| Compound | Symmetry | Case | Method | Remark | Result |
|---|---|---|---|---|---|
| HfRhPdCu | Pmmm, #47 | - | DFT (PBEsol) | - | Poisson's ratio (Hill average) 0.300; longitudinal speed of sound in a polycrystal 5.041 km/s; transverse speed of sound in a polycrystal 2.695 km/s; elastic Debye temperature 366.6 K |
| LaAuZnAs2 | P3m1, #156 | - | r2SCAN meta-GGA | - | formation energy -0.82 eV/atom |
| MoAl | Fd-3m, #227 | - | vdW-DF2 | - | density of states within about 0.2 eV of the Fermi level 0.325 states/eV per atom |
| calcium metatantalate | P4/mmm, #123 | - | SOGGA | - | formation energy -2.99 eV/atom |
| Ca3Ru2Au | P4/mmm, #123 | - | DFT (PBEsol) | - | density of states within about 0.2 eV of the Fermi level 0.792 states/eV per atom; spin polarisation near the Fermi level -14.35 %; shear modulus (Hill average) 19.49 GPa; Young's modulus (Hill average) 51.30 GPa; elastic constant C11 54.94 GPa; elastic constant C12 43.80 GPa |
| MoSi2-type Au2Al | I4/mmm, #139 | (001) in-plane biaxial strain of +1%, no out-of-plane cell relaxation | r2SCAN meta-GGA | - | lowest optical phonon at the zone centre (negative if imaginary) 81.92 cm⁻¹ |
| TiSi3C4 | Amm2, #38 | uniaxial strain ε = +0.75% along [010] | PBEsol on HSE06 bands + spin-orbit coupling | doubtful | electron mobility at 300 K (across the stress, on average) 715.9 cm²/(V s) |
| Lu3Y2GaN6 | P-6m2, #187 | - | HSE06 hybrid DFT | - | calculated band gap 2.16 eV |